Simulation summary

crystal  symmetry  method  ΔEf [eV atom⁻¹]
In2NiSn  Fm-3m  DFT-LDA  0.36